Calculated properties

According to PBEsol, HfNb$_2$N$_3$ (I4/mmm, no. 139) (uniaxially strained by +2% along [001], zero transverse strain) has a mean nearest-neighbour distance of 2.194 angstrom, a minimum distance from N to its nearest neighbors of 2.188 angstrom and a distance from N to its farthest first-shell neighbor of 2.419 angstrom. According to TPSS, ZrNbSiGe (Pmm2, no. 25) (12 GPa) has a calculated E$_g$ of 0.0 eV. At the EAM (force field) level, TiW (Pm$\bar{3}$m, no. 221) (uniaxial strain ε = +2.4% along [111]) shows a lowest optical phonon frequency at Γ (imaginary shown as negative) of 227.9 cm-1. At the HSE06 level, an isolated sheet of ZnO shows an electron affinity of 2.8 eV.